{"compound": "scandium tellurate (Sc₂TeO₆)", "space_group": "No. 136", "system": "substitutional magnesium on the scandium site", "method": "r2SCAN with HSE06 band edges", "remark": "further charges may be stable", "number of unpaired electrons (q = 0)": 1, "number of unpaired electrons (q = -1)": 0.00}
{"compound": "Au3ScO6", "space_group": "P-1", "system": "interstitial Au", "method": "r2SCAN with HSE06 band edges", "remark": "further charges may be stable", "number of unpaired electrons (q = +3)": 0.00, "number of unpaired electrons (q = +2)": 1, "number of unpaired electrons (q = +1)": 0.00, "number of unpaired electrons (q = 0)": 1, "number of unpaired electrons (q = -1)": 2}